With r2SCAN, we obtain for cubic Hf1 O3 Ra1 (No. 221) a modulus of rigidity of 108 GPa and a Young's modulus of 267 GPa. With r2SCAN, we obtain for rhombohedral zinc hexafluorostannate (ZnSnF₆) (No. 148) a modulus of rigidity of 28 GPa and a Young's modulus of 61 GPa. With r2SCAN+U, we obtain for xanthiosite (Ni3(AsO4)2) (P21/c) a modulus of rigidity of 69 GPa and a Young's modulus of 178 GPa. Calculations on triclinic Be8 Na6 O11 (No. 2) with r2SCAN yield a modulus of rigidity of 39 GPa and a Young's modulus of 99 GPa. With PBEsol, we obtain for HfVGe (I4/mmm) a modulus of rigidity of 78 GPa and a Young's modulus of 203 GPa. With r2SCAN, we obtain for cubic perovskite EuPdH₃ a modulus of rigidity of 41 GPa and a Young's modulus of 107 GPa. Calculations on tetragonal Ca2 O4 Ti1 (No. 139) with r2SCAN yield a modulus of rigidity of 91 GPa and a Young's modulus of 228 GPa. Calculations on rhombohedral ordered Zr₀.₅Ti₁.₅C (No. 166) with r2SCAN yield a modulus of rigidity of 78 GPa and a Young's modulus of 198 GPa. With r2SCAN, we obtain for orthorhombic B1 Rh3 (No. 62) a modulus of rigidity of 71 GPa and a Young's modulus of 196 GPa. With r2SCAN, we obtain for Sc6OsO12 (R-3) a modulus of rigidity of 77 GPa and a Young's modulus of 203 GPa. With r2SCAN, we obtain for SmRhGe3 (I4mm) a modulus of rigidity of 45 GPa and a Young's modulus of 119 GPa. Calculations on monoclinic Ho5 Ir2 O12 (No. 12) with r2SCAN yield a modulus of rigidity of 72 GPa and a Young's modulus of 190 GPa. Calculations on Sr2ZnGeSi2 (P63/mmc) with r2SCAN yield a modulus of rigidity of 33 GPa and a Young's modulus of 82 GPa. Calculations on cubic Mg6 O8 V1 (No. 225) with r2SCAN+U yield a modulus of rigidity of 95 GPa and a Young's modulus of 235 GPa. Calculations on Ba2Sr2Bi2O (I4/mmm) with r2SCAN+rVV10 yield a modulus of rigidity of 26 GPa and a Young's modulus of 64 GPa. Calculations on Nb6PdPt (Pm-3) with PBEsol yield a modulus of rigidity of 85 GPa and a Young's modulus of 226 GPa. With r2SCAN, we obtain for LiAgI2 (P3m1) a modulus of rigidity of 5 GPa and a Young's modulus of 14 GPa. Calculations on monoclinic Al1 Cu4 Zn1 (No. 12) with r2SCAN yield a modulus of rigidity of 38 GPa and a Young's modulus of 104 GPa. With r2SCAN, we obtain for monoclinic ordered Ta₀.₅Nb₀.₅O₂ (No. 4) a modulus of rigidity of 88 GPa and a Young's modulus of 236 GPa. With r2SCAN, we obtain for orthorhombic Ga1 Mn5 (No. 65) a modulus of rigidity of 54 GPa and a Young's modulus of 132 GPa. With r2SCAN, we obtain for tetragonal Ga4 Mn5 Zn1 (No. 123) a modulus of rigidity of 57 GPa and a Young's modulus of 143 GPa. Calculations on cubic Bi1 Ce1 Pt1 (No. 216) with r2SCAN yield a modulus of rigidity of 37 GPa and a Young's modulus of 97 GPa. With r2SCAN, we obtain for Gd2S3-type scandia (No. 62) a modulus of rigidity of 81.7 GPa and a Young's modulus of 213 GPa. Measurements on Sc2O3 (Ia-3) find a Young's modulus of 225 GPa (ceramic). Measurements on Sc2O3 (cubic, Ia-3) find a shear modulus of 90 GPa (293 K). With r2SCAN, we obtain for bcc tungsten a modulus of rigidity of 162 GPa and a Young's modulus of 417 GPa. Experiment gives W (Im-3m) a shear modulus of 160 GPa (298 K, annealed) and a Young's modulus of 400 GPa (wire). Calculations on monoclinic Ge1 K2 Te4 (No. 14) with r2SCAN+rVV10 yield a modulus of rigidity of 7 GPa and a Young's modulus of 17 GPa. With PBEsol, we obtain for tetragonal Cr2 Ni9 Ti1 (No. 123) a modulus of rigidity of 114 GPa and a Young's modulus of 293 GPa. With r2SCAN+rVV10, we obtain for NbTe4 (P4/mcc) a modulus of rigidity of 25 GPa and a Young's modulus of 63 GPa. Calculations on Mn6FeZnN2 (P4/mmm) with r2SCAN yield a modulus of rigidity of 85 GPa and a Young's modulus of 207 GPa. Calculations on tetragonal H4 Ti2 Zr1 (No. 88) with r2SCAN yield a modulus of rigidity of 72 GPa and a Young's modulus of 184 GPa. Calculations on tetragonal H4 Hf1 V2 (No. 88) with r2SCAN yield a modulus of rigidity of 75 GPa and a Young's modulus of 197 GPa. With r2SCAN+rVV10, we obtain for rhombohedral As1 Se3 Si1 (No. 148) a modulus of rigidity of 10 GPa and a Young's modulus of 26 GPa. With r2SCAN, we obtain for CaCu5-type ThNi₅ a modulus of rigidity of 71 GPa and a Young's modulus of 187 GPa.